First-principles data

MnBr2 (P-3m1)
functional: r2SCAN+U+rVV10
phonon contribution to the Helmholtz free energy (T = 50 K): 22 meV atom⁻¹
phonon contribution to the Helmholtz free energy (T = 100 K): 16 meV atom⁻¹
phonon contribution to the Helmholtz free energy (T = 200 K): -10 meV atom⁻¹
phonon contribution to the Helmholtz free energy (T = 298 K): -48 meV atom⁻¹
phonon contribution to the Helmholtz free energy (T = 600 K): -206 meV atom⁻¹
phonon contribution to the Helmholtz free energy (T = 1000 K): -477 meV atom⁻¹

beta1-Cu3Al (Fm-3m)
functional: r²SCAN
phonon contribution to the Helmholtz free energy (T = 50 K): 34 meV atom⁻¹
phonon contribution to the Helmholtz free energy (T = 100 K): 30 meV atom⁻¹
phonon contribution to the Helmholtz free energy (T = 200 K): 12 meV atom⁻¹
phonon contribution to the Helmholtz free energy (T = 298 K): -17 meV atom⁻¹
phonon contribution to the Helmholtz free energy (T = 600 K): -146 meV atom⁻¹
phonon contribution to the Helmholtz free energy (T = 1000 K): -378 meV atom⁻¹

Sr2V3O9 (Cc)
functional: r2SCAN+U
phonon contribution to the Helmholtz free energy (T = 50 K): 69 meV atom⁻¹
phonon contribution to the Helmholtz free energy (T = 100 K): 67 meV atom⁻¹
phonon contribution to the Helmholtz free energy (T = 200 K): 57 meV atom⁻¹
phonon contribution to the Helmholtz free energy (T = 298 K): 38 meV atom⁻¹
phonon contribution to the Helmholtz free energy (T = 600 K): -53 meV atom⁻¹
phonon contribution to the Helmholtz free energy (T = 1000 K): -229 meV atom⁻¹

CaZn2F6 (P-31m)
functional: r²SCAN
phonon contribution to the Helmholtz free energy (T = 50 K): 47 meV atom⁻¹
phonon contribution to the Helmholtz free energy (T = 100 K): 44 meV atom⁻¹
phonon contribution to the Helmholtz free energy (T = 200 K): 32 meV atom⁻¹
phonon contribution to the Helmholtz free energy (T = 298 K): 10 meV atom⁻¹
phonon contribution to the Helmholtz free energy (T = 600 K): -96 meV atom⁻¹
phonon contribution to the Helmholtz free energy (T = 1000 K): -295 meV atom⁻¹

MgInSb (Pnma)
functional: r2SCAN+rVV10
phonon contribution to the Helmholtz free energy (T = 50 K): 20 meV atom⁻¹
phonon contribution to the Helmholtz free energy (T = 100 K): 12 meV atom⁻¹
phonon contribution to the Helmholtz free energy (T = 200 K): -17 meV atom⁻¹
phonon contribution to the Helmholtz free energy (T = 298 K): -58 meV atom⁻¹
phonon contribution to the Helmholtz free energy (T = 600 K): -228 meV atom⁻¹
phonon contribution to the Helmholtz free energy (T = 1000 K): -513 meV atom⁻¹

WMoTeSe3 (P-6m2)
functional: r2SCAN+rVV10
phonon contribution to the Helmholtz free energy (T = 50 K): 34 meV atom⁻¹
phonon contribution to the Helmholtz free energy (T = 100 K): 31 meV atom⁻¹
phonon contribution to the Helmholtz free energy (T = 200 K): 14 meV atom⁻¹
phonon contribution to the Helmholtz free energy (T = 298 K): -14 meV atom⁻¹
phonon contribution to the Helmholtz free energy (T = 600 K): -141 meV atom⁻¹
phonon contribution to the Helmholtz free energy (T = 1000 K): -368 meV atom⁻¹

6R-TaSe2 (R3m)
functional: r2SCAN+rVV10
phonon contribution to the Helmholtz free energy (T = 50 K): 29 meV atom⁻¹
phonon contribution to the Helmholtz free energy (T = 100 K): 25 meV atom⁻¹
phonon contribution to the Helmholtz free energy (T = 200 K): 5 meV atom⁻¹
phonon contribution to the Helmholtz free energy (T = 298 K): -26 meV atom⁻¹
phonon contribution to the Helmholtz free energy (T = 600 K): -164 meV atom⁻¹
phonon contribution to the Helmholtz free energy (T = 1000 K): -406 meV atom⁻¹

YIn(AsO4)2 (I-4m2)
functional: r²SCAN
phonon contribution to the Helmholtz free energy (T = 50 K): 72 meV atom⁻¹
phonon contribution to the Helmholtz free energy (T = 100 K): 71 meV atom⁻¹
phonon contribution to the Helmholtz free energy (T = 200 K): 62 meV atom⁻¹
phonon contribution to the Helmholtz free energy (T = 298 K): 45 meV atom⁻¹
phonon contribution to the Helmholtz free energy (T = 600 K): -40 meV atom⁻¹
phonon contribution to the Helmholtz free energy (T = 1000 K): -208 meV atom⁻¹

LiNbF6 (lithium hexafluoroniobate) (R-3)
functional: r²SCAN
phonon contribution to the Helmholtz free energy (T = 50 K): 55 meV atom⁻¹
phonon contribution to the Helmholtz free energy (T = 100 K): 53 meV atom⁻¹
phonon contribution to the Helmholtz free energy (T = 200 K): 40 meV atom⁻¹
phonon contribution to the Helmholtz free energy (T = 298 K): 18 meV atom⁻¹
phonon contribution to the Helmholtz free energy (T = 600 K): -86 meV atom⁻¹
phonon contribution to the Helmholtz free energy (T = 1000 K): -280 meV atom⁻¹

TaS2 (R-3m)
functional: r2SCAN+rVV10
phonon contribution to the Helmholtz free energy (T = 50 K): 43 meV atom⁻¹
phonon contribution to the Helmholtz free energy (T = 100 K): 40 meV atom⁻¹
phonon contribution to the Helmholtz free energy (T = 200 K): 26 meV atom⁻¹
phonon contribution to the Helmholtz free energy (T = 298 K): 3 meV atom⁻¹
phonon contribution to the Helmholtz free energy (T = 600 K): -111 meV atom⁻¹
phonon contribution to the Helmholtz free energy (T = 1000 K): -319 meV atom⁻¹

AgSiF6 (P-1)
functional: r²SCAN
phonon contribution to the Helmholtz free energy (T = 50 K): 65 meV atom⁻¹
phonon contribution to the Helmholtz free energy (T = 100 K): 62 meV atom⁻¹
phonon contribution to the Helmholtz free energy (T = 200 K): 51 meV atom⁻¹
phonon contribution to the Helmholtz free energy (T = 298 K): 33 meV atom⁻¹
phonon contribution to the Helmholtz free energy (T = 600 K): -60 meV atom⁻¹
phonon contribution to the Helmholtz free energy (T = 1000 K): -239 meV atom⁻¹

Sr6YCr(BO3)6 (R-3)
functional: r2SCAN+U
phonon contribution to the Helmholtz free energy (T = 50 K): 88 meV atom⁻¹
phonon contribution to the Helmholtz free energy (T = 100 K): 87 meV atom⁻¹
phonon contribution to the Helmholtz free energy (T = 200 K): 78 meV atom⁻¹
phonon contribution to the Helmholtz free energy (T = 298 K): 62 meV atom⁻¹
phonon contribution to the Helmholtz free energy (T = 600 K): -18 meV atom⁻¹
phonon contribution to the Helmholtz free energy (T = 1000 K): -175 meV atom⁻¹

MgGeF6 (magnesium hexafluorogermanate) (R-3)
functional: r²SCAN
phonon contribution to the Helmholtz free energy (T = 50 K): 63 meV atom⁻¹
phonon contribution to the Helmholtz free energy (T = 100 K): 61 meV atom⁻¹
phonon contribution to the Helmholtz free energy (T = 200 K): 52 meV atom⁻¹
phonon contribution to the Helmholtz free energy (T = 298 K): 35 meV atom⁻¹
phonon contribution to the Helmholtz free energy (T = 600 K): -53 meV atom⁻¹
phonon contribution to the Helmholtz free energy (T = 1000 K): -226 meV atom⁻¹

Ba2SeS (Pmmn)
functional: r2SCAN+rVV10
phonon contribution to the Helmholtz free energy (T = 50 K): 20 meV atom⁻¹
phonon contribution to the Helmholtz free energy (T = 100 K): 14 meV atom⁻¹
phonon contribution to the Helmholtz free energy (T = 200 K): -12 meV atom⁻¹
phonon contribution to the Helmholtz free energy (T = 298 K): -51 meV atom⁻¹
phonon contribution to the Helmholtz free energy (T = 600 K): -212 meV atom⁻¹
phonon contribution to the Helmholtz free energy (T = 1000 K): -487 meV atom⁻¹

rock salt calcium polonide
functional: r2SCAN+rVV10
phonon contribution to the Helmholtz free energy (T = 50 K): 19 meV atom⁻¹
phonon contribution to the Helmholtz free energy (T = 100 K): 11 meV atom⁻¹
phonon contribution to the Helmholtz free energy (T = 200 K): -18 meV atom⁻¹
phonon contribution to the Helmholtz free energy (T = 298 K): -59 meV atom⁻¹
phonon contribution to the Helmholtz free energy (T = 600 K): -228 meV atom⁻¹
phonon contribution to the Helmholtz free energy (T = 1000 K): -513 meV atom⁻¹

Cu4SiP8 (I4_1/a)
functional: r²SCAN
phonon contribution to the Helmholtz free energy (T = 50 K): 49 meV atom⁻¹
phonon contribution to the Helmholtz free energy (T = 100 K): 47 meV atom⁻¹
phonon contribution to the Helmholtz free energy (T = 200 K): 34 meV atom⁻¹
phonon contribution to the Helmholtz free energy (T = 298 K): 12 meV atom⁻¹
phonon contribution to the Helmholtz free energy (T = 600 K): -95 meV atom⁻¹
phonon contribution to the Helmholtz free energy (T = 1000 K): -293 meV atom⁻¹

CuAuAl2Te4 (I-4)
functional: r2SCAN+rVV10
phonon contribution to the Helmholtz free energy (T = 50 K): 26 meV atom⁻¹
phonon contribution to the Helmholtz free energy (T = 100 K): 20 meV atom⁻¹
phonon contribution to the Helmholtz free energy (T = 200 K): -6 meV atom⁻¹
phonon contribution to the Helmholtz free energy (T = 298 K): -42 meV atom⁻¹
phonon contribution to the Helmholtz free energy (T = 600 K): -197 meV atom⁻¹
phonon contribution to the Helmholtz free energy (T = 1000 K): -462 meV atom⁻¹

Ti2GeSi (P2_1/m)
functional: r²SCAN
phonon contribution to the Helmholtz free energy (T = 50 K): 47 meV atom⁻¹
phonon contribution to the Helmholtz free energy (T = 100 K): 46 meV atom⁻¹
phonon contribution to the Helmholtz free energy (T = 200 K): 35 meV atom⁻¹
phonon contribution to the Helmholtz free energy (T = 298 K): 15 meV atom⁻¹
phonon contribution to the Helmholtz free energy (T = 600 K): -87 meV atom⁻¹
phonon contribution to the Helmholtz free energy (T = 1000 K): -279 meV atom⁻¹

ScFe6Ge4 (R-3m)
functional: r²SCAN
phonon contribution to the Helmholtz free energy (T = 50 K): 35 meV atom⁻¹
phonon contribution to the Helmholtz free energy (T = 100 K): 33 meV atom⁻¹
phonon contribution to the Helmholtz free energy (T = 200 K): 17 meV atom⁻¹
phonon contribution to the Helmholtz free energy (T = 298 K): -8 meV atom⁻¹
phonon contribution to the Helmholtz free energy (T = 600 K): -130 meV atom⁻¹
phonon contribution to the Helmholtz free energy (T = 1000 K): -350 meV atom⁻¹

TaVO4 (P2/c)
functional: r2SCAN+U
phonon contribution to the Helmholtz free energy (T = 50 K): 72 meV atom⁻¹
phonon contribution to the Helmholtz free energy (T = 100 K): 71 meV atom⁻¹
phonon contribution to the Helmholtz free energy (T = 200 K): 63 meV atom⁻¹
phonon contribution to the Helmholtz free energy (T = 298 K): 49 meV atom⁻¹
phonon contribution to the Helmholtz free energy (T = 600 K): -29 meV atom⁻¹
phonon contribution to the Helmholtz free energy (T = 1000 K): -188 meV atom⁻¹

MgNi3C (Pm-3m)
functional: r²SCAN
phonon contribution to the Helmholtz free energy (T = 50 K): 49 meV atom⁻¹
phonon contribution to the Helmholtz free energy (T = 100 K): 46 meV atom⁻¹
phonon contribution to the Helmholtz free energy (T = 200 K): 30 meV atom⁻¹
phonon contribution to the Helmholtz free energy (T = 298 K): 6 meV atom⁻¹
phonon contribution to the Helmholtz free energy (T = 600 K): -107 meV atom⁻¹
phonon contribution to the Helmholtz free energy (T = 1000 K): -315 meV atom⁻¹

MgMnO2 (R-3m)
functional: r2SCAN+U
phonon contribution to the Helmholtz free energy (T = 50 K): 61 meV atom⁻¹
phonon contribution to the Helmholtz free energy (T = 100 K): 60 meV atom⁻¹
phonon contribution to the Helmholtz free energy (T = 200 K): 53 meV atom⁻¹
phonon contribution to the Helmholtz free energy (T = 298 K): 38 meV atom⁻¹
phonon contribution to the Helmholtz free energy (T = 600 K): -45 meV atom⁻¹
phonon contribution to the Helmholtz free energy (T = 1000 K): -212 meV atom⁻¹

BaCaAs2 (P-6m2)
functional: r2SCAN+rVV10
phonon contribution to the Helmholtz free energy (T = 50 K): 24 meV atom⁻¹
phonon contribution to the Helmholtz free energy (T = 100 K): 18 meV atom⁻¹
phonon contribution to the Helmholtz free energy (T = 200 K): -6 meV atom⁻¹
phonon contribution to the Helmholtz free energy (T = 298 K): -41 meV atom⁻¹
phonon contribution to the Helmholtz free energy (T = 600 K): -193 meV atom⁻¹
phonon contribution to the Helmholtz free energy (T = 1000 K): -455 meV atom⁻¹

Sr2BiGaSe5 (Cmc2_1)
functional: r2SCAN+rVV10
phonon contribution to the Helmholtz free energy (T = 50 K): 22 meV atom⁻¹
phonon contribution to the Helmholtz free energy (T = 100 K): 16 meV atom⁻¹
phonon contribution to the Helmholtz free energy (T = 200 K): -10 meV atom⁻¹
phonon contribution to the Helmholtz free energy (T = 298 K): -48 meV atom⁻¹
phonon contribution to the Helmholtz free energy (T = 600 K): -206 meV atom⁻¹
phonon contribution to the Helmholtz free energy (T = 1000 K): -477 meV atom⁻¹